Calculated properties

monoclinic Ga$_{2}$O$_{3}$ (100) deposited on loellingite FeAs$_{2}$ (101)
functional: r2SCAN+rVV10
work of separation: 0.65 J m-2
shortest interatomic distance across the interface: 2.44 angstrom
interface dipole potential: -0.38 eV

cubic LiZn (100) deposited on fcc Th (111)
functional: r2SCAN+rVV10
work of separation: 1.80 J m-2
shortest interatomic distance across the interface: 3.04 angstrom
work function of LiZn minus that of Th: -0.21 eV

Cu$_{3}$Au (111) on GeO$_{2}$ (100) (rutile type)
functional: r2SCAN+rVV10
remark: this method failed a lab check: a work of adhesion's change between two substrates
work of separation: 0.68 J m-2
metal–substrate work of adhesion W$_{a}$ (not exceeding 2σ_metal): 0.68 J m-2
θ$_{c}$: 126 degrees

CuZn (110) on rhombohedral oxyfluoride-structured YOF (0001)
functional: r2SCAN+rVV10
remark: this method failed a lab check: a work of adhesion's change between two substrates
work of separation: 0.39 J m-2
metal–substrate work of adhesion W$_{a}$ (not exceeding 2σ_metal): 0.39 J m-2
θ$_{c}$: 139 degrees